Computed values

We ran r2SCAN+U shifted to the HSE06 gap on LiCoAsO4 (space group Pnma) and found that its refractive index at 589 nm (along a) is 1.82, its refractive index at 589 nm (along b) is 1.82 and its refractive index at 589 nm (along c) is 1.87.
We ran r2SCAN meta-GGA on RbFeIrAs2 (space group I-4m2, tetragonal) and found that its electrons per atom (filled shells, Rb 4p) is 6.0, its band centre from the Fermi level (filled shells, Rb 4p) is -12.28 eV, its electrons per atom (filled shells, Fe 3d) is 6.7, its band centre from the Fermi level (filled shells, Fe 3d) is -2.64 eV, its electrons per atom (filled shells, Ir 5d) is 8.1 and its band centre from the Fermi level (filled shells, Ir 5d) is -3.38 eV.
When SrCa3GeSi3 (space group Pmm2, orthorhombic) is calculated with r2SCAN meta-GGA, the permittivity at 633 nm (ε1) is 13 and the permittivity at 633 nm (ε2) is 7.3.
We ran r2SCAN+rVV10 on C10H10BrO5P (space group P-1, triclinic) and found that its distance to the next valence band is 0.23 eV.